a Ga dangling bond (backed by two As and one O) near the interface of Al2O3 on cation-terminated In0.5Ga0.5As(001) (0.5 Å into the In0.5Ga0.5As from interface 1, the upper cation-terminated (001) face of In0.5Ga0.5As against Al2O3, total charge +1, reaction: Ga-H + H in a bond of the channel → bare Ga + H2) was studied in r2SCAN (remark: one path at one site in one model; the bonds that change differ from those named; the reactants have a lower arrangement; not checked against measurements), where its initial state energy (E_IS) with respect to the isolated neutral DB, gaseous H₂ and a hole at the In₀.₅Ga₀.₅As valence band edge equals -0.24 eV.